{"compound": "Sn in place of one Si atom 4.4 Å below the Si-terminated tetragonal WSi2(112) surface", "method": "rev-vdW-DF2", "height of Sn above the clean surface's top atoms [Å]": -4.33, "displacement of Sn from the lattice site [Å]": 0.09, "distance from Sn to the nearest W [Å]": 2.67, "distance from Sn to the nearest Si [Å]": 2.69, "Bader charge of Sn [e]": 0.21, "largest displacement of a host atom [Å]": 0.21}
{"compound": "Si-terminated PtSi(011) surface with one Si atom at 3.1 Å depth replaced by Sn", "system": "lattice parameters b < a < c", "method": "rev-vdW-DF2", "height of Sn above the clean surface's top atoms [Å]": -2.90, "displacement of Sn from the lattice site [Å]": 0.16, "distance from Sn to the nearest Pt [Å]": 2.58, "distance from Sn to the nearest Si [Å]": 3.00, "Bader charge of Sn [e]": 0.94, "largest displacement of a host atom [Å]": 0.36}
{"compound": "Si-terminated TaSi2(10-12) surface with one Si atom at 4.2 Å depth replaced by Sn", "method": "rev-vdW-DF2", "height of Sn above the clean surface's top atoms [Å]": -4.08, "displacement of Sn from the lattice site [Å]": 0.08, "distance from Sn to the nearest Si [Å]": 2.68, "distance from Sn to the nearest Ta [Å]": 2.72, "Bader charge of Sn [e]": -0.14, "largest displacement of a host atom [Å]": 0.21}
{"compound": "Sn in place of one Ni atom 4.0 Å below the Ni/Si-terminated NiSi(111) surface", "system": "axes b < a < c", "method": "rev-vdW-DF2", "remark": "metastable, as a structure with a displaced host atom lies over 1 eV lower", "height of Sn above the clean surface's top atoms [Å]": -3.84, "displacement of Sn from the lattice site [Å]": 0.14, "distance from Sn to the nearest Si [Å]": 2.58, "distance from Sn to the nearest Ni [Å]": 2.65, "Bader charge of Sn [e]": 0.28, "largest displacement of a host atom [Å]": 0.41}
{"compound": "Sn in place of one Mo atom 2.1 Å below the Mo(110) surface", "method": "rev-vdW-DF2", "height of Sn above the clean surface's top atoms [Å]": -2.12, "displacement of Sn from the lattice site [Å]": 0.01, "distance from Sn to the nearest Mo [Å]": 2.79, "Bader charge of Sn [e]": -0.10, "largest displacement of a host atom [Å]": 0.16}
{"compound": "single Sn-for-Si substitution 3.8 Å under the mixed Co–Si termination of CoSi2(110)", "method": "rev-vdW-DF2", "height of Sn above the clean surface's top atoms [Å]": -3.71, "displacement of Sn from the lattice site [Å]": 0.09, "distance from Sn to the nearest Co [Å]": 2.45, "distance from Sn to the nearest Si [Å]": 2.73, "Bader charge of Sn [e]": 0.52, "largest displacement of a host atom [Å]": 0.25}
{"compound": "(111) face of rhodium with one tin atom incorporated substitutionally in its first atomic layer", "method": "rev-vdW-DF2", "height of Sn above the clean surface's top atoms [Å]": 0.41, "displacement of Sn from the lattice site [Å]": 0.41, "distance from Sn to the nearest Rh [Å]": 2.76, "Bader charge of Sn [e]": 0.60, "largest displacement of a host atom [Å]": 0.04}
{"compound": "Si-terminated Mo3Si(110) surface with one Si atom at 3.2 Å depth replaced by Sn", "method": "rev-vdW-DF2", "height of Sn above the clean surface's top atoms [Å]": -3.18, "displacement of Sn from the lattice site [Å]": 0.05, "distance from Sn to the nearest Mo [Å]": 2.73, "Bader charge of Sn [e]": -0.20, "largest displacement of a host atom [Å]": 0.14}
{"compound": "Sn_Al point defect in the uppermost plane of the Al-terminated (110) facet of γ-TiAl", "system": "Miller indices refer to the four-atom cell", "method": "rev-vdW-DF2", "height of Sn above the clean surface's top atoms [Å]": 0.17, "displacement of Sn from the lattice site [Å]": 0.17, "distance from Sn to the nearest Al [Å]": 2.86, "distance from Sn to the nearest Ti [Å]": 2.91, "Bader charge of Sn [e]": -0.99, "largest displacement of a host atom [Å]": 0.04}